## V2MoRu (space group #123)
MACE-MPA-0 (machine-learned potential) results
isotropic shear modulus μ (Hill approximation): 95.27 GPa
E_VRH: 255.3 GPa
elastic stiffness constant C11: 383.2 GPa
elastic stiffness constant C12: 220.7 GPa
elastic stiffness constant C13: 186.1 GPa
elastic stiffness constant C33: 437.7 GPa

## AgZn2I5 (space group #1), at 1.5 GPa
HSE06 results
calculated band gap: 3.2 eV

## NaBiSeTe (space group #160)
HSE06 results
electron effective mass m*: 0.17 m_e

## L10 NiPd
EAM (force field) results
volume per atom: 13 Å³ per atom

## Y3FeNi2 (space group #123)
GGA-PBEsol results
heat of formation: -0.2 eV atom⁻¹

## Mo3N2 (space group #167)
HSE12 results
DOS near E_F (about ±0.2 eV): 0.389 states/eV per atom

## NiAu2Cu (space group #47)
GGA-PBEsol results
remark: doubtful: it relaxed to a cell whose proportions differ from the given one's by over 8%; without LO-TO splitting
highest optical phonon frequency at Γ: 222 cm^-1

## PdCu4In (space group #65)
GGA-PBEsol results
DOS near E_F (about ±0.4 eV): 0.351 states/eV per atom

## TaPd2 (space group #139)
optB88-vdW results
remark: doubtful: it includes the strain energy of another functional's geometry
heat of formation: -0.5 eV atom⁻¹

## ScZn2SbO6 (space group #146)
r2SCAN+D3(BJ)-ATM results
hole effective mass m_h* harmonically averaged over directions: 3.721 m_e

## Nb3ReS8 (space group R3m)
GFN1-xTB (tight binding) results
remark: doubtful: it relaxed to a cell whose proportions differ from the given one's by over 8%; without LO-TO splitting
highest optical phonon frequency at Γ: 375 cm^-1

## InNiF6 (space group R-3), +1.5% uniaxial strain along [0001]
HSE06 results
remark: doubtful: the run may have ended in a false, metastable or unconverged electronic or spin state
net magnetic moment μ: 0.1 μB per atom